Calculated properties

According to r2SCAN, the palladium zinc boride Pd$_{6}$Zn$_{2}$B (space group Fm$\bar{3}$m, cubic) has an a-axis length of 7.966 Å, a volumetric mass density of 10.25 g/cm³, a mean nearest-neighbour distance of 2.213 Å and a shortest interatomic distance d$_{min}$ of 2.040 Å.
At the PET-OMat-S (machine-learned potential) level, Ga$_{\mathrm{B}}$ in zirconium cobalt boride ZrCo$_{3}$B$_{2}$ (space group P6/mmm, hexagonal) (1 in 12) shows a substitution energy E$_{sub}$ of 1.09 eV.
According to HSE06, Sb$_{\mathrm{Se}}$ in a sheet of ordered GaSe$_{0.5}$S$_{0.5}$ (1 in 8) has a substitution energy E$_{sub}$ of 2.48 eV.
According to PBEsol, neutral Ni$_{\mathrm{Cu}}$ in CoNi$_{3}$CuAl$_{5}$ intermetallic (space group P4mm, tetragonal) (40-atom cell) has an electronic density of states near the Fermi level (within about 0.4 eV) of 0.428 states/eV per atom, a spin polarisation near the Fermi level of 2.86 %, a total spin moment m$_{s}$ of the cell of 1.043 μ_B and a largest single-site spin moment (m$_{max}$) of 0.305 μ_B.
According to OFR2, Nb$_{\mathrm{Mo}}$ (14-fold site) in Mo$_{3}$Cr intermetallic (space group P4/mmm, tetragonal) (1 in 24) has an electronic density of states near the Fermi level (within about 0.4 eV) of 0.681 states/eV per atom.
According to r2SCAN, Pb substituting for Ca in SrCaAuN (space group P21/m) (1 in 8) (remark: doubtful) has a substitution energy E$_{sub}$ of 1.76 eV.
At the HSE06 level, the magnesium hafnium indium nitride MgHf$_{4}$InN$_{2}$ (space group P$\bar{6}$m2, hexagonal) (remark: doubtful: it includes the strain energy of another functional's geometry) shows a formation energy from the elements of -0.99 eV/atom.
At the r2SCAN level, neutral v$_{\mathrm{Al}}$ (7-fold site) in CaFe$_{2}$Al$_{3}$ intermetallic (space group Cmcm, orthorhombic) (24-atom cell) shows an average outward movement of the atoms coordinating the defect site of -0.012 Å and a largest displacement magnitude among host-lattice atoms of 0.130 Å.
According to r2SCAN, a (0 1 0) slab of Ag$_{2}$Al intermetallic (space group P2$_{1}$/m, monoclinic) (10.4 Å film) (remark: doubtful) has an electronic density of states near the Fermi level (within about 0.2 eV) of 0.262 states/eV per atom.
According to SevenNet-l3i5+D3(BJ) (machine-learned potential), a two-dimensional crystal of SnSSe (space group C2/m, monoclinic) (1 layer) has a formation energy from the elements of -0.37 eV/atom.
At the r2SCAN-L level, neutral v$_{\mathrm{Rh}}$ in strontium rhodium phosphide SrRh$_{4}$P$_{3}$ (space group P4/mmm, tetragonal) (32-atom cell, from the pure elements) (remark: doubtful: it includes the strain energy of another functional's geometry) shows a formation energy E$_{f}$ of 1.73 eV.
According to r2SCAN, W substituting for Si in Y5Si3 (space group P63/mcm) (1 in 12) has an a-axis length of 8.449 Å, a unit-cell parameter c of 6.401 Å, an average of the 11 shortest interatomic distances from the doping site of 3.132 Å and a relative variation of the volume per atom of 0.069 %.
At the N12 level, a (1 0 0) slab of Zr$_{5}$FePt$_{2}$ intermetallic (space group Pbam, orthorhombic) (7.2 Å film) (remark: doubtful: it includes the strain energy of another functional's geometry) shows an E$_{surf}$ of 1.68 J m⁻².
At the HSE06 level, Na$_{\mathrm{Nb}}$ in NbIr intermetallic (space group P4/mmm, tetragonal) (1 in 16) shows a substitution energy E$_{sub}$ of 3.20 eV.
At the HSE06 level, Zr$_{\mathrm{Sc}}$ (14-fold site) in Sc$_{3}$VRu$_{4}$ intermetallic (space group P4/mmm, tetragonal) (1 in 12) shows a substitution energy E$_{sub}$ of -0.39 eV.
At the OFR2 level, mitrofanovite Pt$_{3}$Te$_{4}$ shows an electronic density of states near the Fermi level (within about 0.4 eV) of 0.334 states/eV per atom.
According to r2SCAN-L, neutral v$_{\mathrm{S}}$ in 2H-chromium disulfide (space group P6$_{3}$/mmc, hexagonal) (24-atom cell) (remark: doubtful) has a total spin moment m$_{s}$ of the cell of 4 μ_B and a largest single-site spin moment (m$_{max}$) of 1.675 μ_B.
According to LDA, a (11$\bar{2}$0) slab of magnesium cadmium mercury telluride MgCd$_{2}$Hg$_{2}$Te$_{5}$ (space group R3m, rhombohedral) (9.2 Å film) has an electron affinity of 4.05 eV.
At the TM level, As$_{\mathrm{P}}$ (site 1 of 2) in NaP$_{2}$SbS$_{6}$ (space group P2$_{1}$, monoclinic) (1 in 8) (remark: doubtful: it includes the strain energy of another functional's geometry) shows a substitution energy E$_{sub}$ of 0.98 eV.
At the PBEsol level, a (101) surface slab of Ca$_{2}$ScPd$_{3}$ intermetallic (about 10 Å thick (on the ordered crystal's own axes), with La for the outermost Ca) shows a workfunction of 3.09 eV.
At the r2SCAN level, the (100) surface of YRh2GaSi (space group P4/nmm) (8.1 Å film) (remark: doubtful) shows an electronic density of states near the Fermi level (within about 0.2 eV) of 0.495 states/eV per atom.
According to r2SCAN, a (001) surface slab of iron silver sulfide Fe$_{2}$AgS$_{3}$ (about 11 Å thick, with Te for the outermost S) (remark: doubtful) has an electronic density of states near the Fermi level (within about 0.2 eV) of 0.355 states/eV per atom, a spin polarisation near the Fermi level of 52.04 % and a largest single-site spin moment (m$_{max}$) of 2.937 μ_B.
According to OFR2, a (110) surface slab of OsAl intermetallic (about 11 Å thick, with Ru for the outermost Os) has an electronic density of states near the Fermi level (within about 0.2 eV) of 0.888 states/eV per atom.
At the r2SCAN level, a (0 1 0) slab of Rh$_{3}$Co$_{7}$ intermetallic (space group Amm2, orthorhombic) (12.8 Å film) shows a mean nearest-neighbour distance of 2.462 Å, a distance between the top and bottom atomic planes of the slab of 11.71 Å and a shortest interatomic distance d$_{min}$ of 2.365 Å.